A Ga atom (bonded to 5 O; 3.62 Å from the defect) at an O vacancy holding one H (charge -1; as H on metal; the missing O was bonded to 1 Ga and 2 Zn; nearest metals Zn at 1.6 Å, Ga at 1.7 Å, Zn at 2.1 Å, Zn at 2.8 Å and Zn at 3.7 Å) in amorphous InGaZnO4 of low density (5.24 g/cm³) was studied in LAK on r²SCAN geometries (remark: such values missed their lab check; a learned potential made the glass; it may ionize in a larger cell; metals trap two of the electrons, and in HSE06 such forms are almost never as stable as charge +1), where its ⁷¹Ga quadrupole coupling constant (C_Q) equals -10.3 MHz.

Within r2SCAN meta-GGA, a Ga atom (bonded to 4 O at 1.81 to 1.88 Å) in non-crystalline Ga-Zn oxide of metal composition Ga:Zn = 2:1 (sample 2, generated by quenching, no defect introduced) (remark: such values missed their lab check; a learned potential made the glass) is found to have a ⁷¹Ga quadrupole coupling constant (C_Q) of -14.6 MHz and an EFG asymmetry parameter η of 0.14.

A Ga atom (bonded to 5 O; 2.52 Å from the defect) at an O vacancy holding two H (charge +2; as one H on metal and a hydroxyl; the missing O was bonded to 3 Ga; nearest metals Ga at 1.8 Å, Ga at 1.9 Å, Ga at 2.2 Å, Ga at 2.8 Å and Ga at 2.9 Å) in amorphous Ga₂O₃ was studied in LAK on r²SCAN geometries (remark: such values missed their lab check; a learned potential made the glass), where its ⁷¹Ga quadrupole coupling constant (C_Q) equals 10.5 MHz.

Within r2SCAN meta-GGA, a Ga atom (bonded to 4 O; 3.74 Å from the defect) at interstitial H (charge +1; as a hydroxyl; nearest metals Zn at 2.4 Å, Zn at 2.6 Å, Zn at 2.9 Å, In at 2.9 Å and In at 3.4 Å) in a-In–Ga–Zn–O with cation ratio In:Ga:Zn = 1:1:2 (remark: such values missed their lab check; a learned potential made the glass) is found to have a ⁷¹Ga quadrupole coupling constant (C_Q) of -12.2 MHz and an EFG asymmetry parameter η of 0.89.

Within HSE06 on r²SCAN geometries, a Ga atom (bonded to 4 O; 2.46 Å from the defect) at interstitial H (charge +1; as a hydroxyl; nearest metals Ga at 2.5 Å, Ga at 2.5 Å, Ga at 2.7 Å, Ga at 2.8 Å and Ga at 3.1 Å) in non-crystalline In-Ga oxide of metal composition In:Ga = 1:5 (remark: such values missed their lab check; a learned potential made the glass) is found to have a ⁷¹Ga quadrupole coupling constant (C_Q) of -17.3 MHz.

Within HSE06 on r²SCAN geometries, a Ga atom (bonded to 4 O; 3.54 Å from the defect) at an O vacancy (charge 0; the missing O was bonded to 3 In and 1 Ga; nearest metals In at 1.9 Å, In at 2.2 Å, In at 2.5 Å, Ga at 3.1 Å and Ga at 3.5 Å) in amorphous In-Ga oxide (In:Ga = 3:1) (remark: such values missed their lab check; a learned potential made the glass; it may ionize in a larger cell; includes a lasting rearrangement of the glass) is found to have a ⁷¹Ga quadrupole coupling constant (C_Q) of 17.9 MHz.

Within LAK on r²SCAN geometries, a Ga atom (neighbours O at 1.87, 1.91 and 1.92 Å; H at 1.62 Å; nearest metal Zn at 2.88 Å; 1.62 Å from the defect) at an O vacancy holding one H (charge +1; as H on metal; the missing O was bonded to 1 Ga and 3 Zn; nearest metals Ga at 1.7 Å, Zn at 2.1 Å, Zn at 2.1 Å, Zn at 2.3 Å and Ga at 3.0 Å) in a-In–Ga–Zn–O with cation ratio In:Ga:Zn = 1:3:2 (remark: such values missed their lab check; a learned potential made the glass) is found to have a ⁷¹Ga quadrupole coupling constant (C_Q) of -9.9 MHz and an EFG asymmetry parameter η of 0.79.

Within r²SCAN with semicore states, a Ga atom (bonded to 5 O at 1.89 to 2.03 Å) in amorphous In-Ga-Zn oxide (In:Ga:Zn = 4:2:3) (defect-free, quenched sample 4) (remark: such values missed their lab check; a learned potential made the glass) is found to have a ⁷¹Ga quadrupole coupling constant (C_Q) of 14.5 MHz.

A Ga atom (bonded to 4 O; 3.36 Å from the defect) at an O vacancy holding two H (charge +2; as one H on metal and a hydroxyl; the missing O was bonded to 1 Ga and 3 Zn; nearest metals Ga at 1.9 Å, Zn at 1.9 Å, Zn at 2.1 Å, Zn at 2.8 Å and Zn at 3.3 Å) in amorphous Ga-Zn oxide (Ga:Zn = 1:2) was studied in LAK on r²SCAN geometries (remark: such values missed their lab check; a learned potential made the glass), where its ⁷¹Ga quadrupole coupling constant (C_Q) equals -7.9 MHz.

A Ga atom (bonded to 5 O; 3.81 Å from the defect) at interstitial H (charge +1; as a hydroxyl; nearest metals In at 2.6 Å, In at 2.7 Å, In at 2.7 Å, Zn at 2.8 Å and Ga at 3.2 Å) in a-In–Ga–Zn–O with cation ratio In:Ga:Zn = 2:1:1 was studied in HSE06 on r²SCAN geometries (remark: such values missed their lab check; a learned potential made the glass), where its ⁷¹Ga quadrupole coupling constant (C_Q) equals 7.1 MHz.

Within LAK on r²SCAN geometries, a Ga atom (bonded to 5 O; 2.79 Å from the defect) at interstitial H (charge -1; as a hydroxyl; nearest metals Zn at 2.5 Å, Zn at 2.6 Å, Zn at 2.7 Å, Ga at 2.8 Å and Ga at 2.8 Å) in amorphous In-Ga-Zn oxide (In:Ga:Zn = 1:3:6) (remark: such values missed their lab check; a learned potential made the glass; metals trap two of the electrons, and in HSE06 such forms are almost never as stable as charge +1) is found to have a ⁷¹Ga quadrupole coupling constant (C_Q) of -13.4 MHz.